RbAlSbH in P3m1 by PBEsol → highest zone-centre vibration of the computed cell 1579 cm⁻¹
MgHg2Te3 in Imm2 by PBEsol → elastic Debye temperature 144.8 K
BaLa2Cu in P4mm by AM05 → energy of formation 0.1 eV/atom
Rb2NaRhI2Br4 in C2/m by HSE06 (remark: doubtful: it includes the strain energy of another functional's geometry) → energy of mixing from Rb2NaRhBr6 and Rb2NaRhI6 in the P-3m1 structure -1.251 meV/atom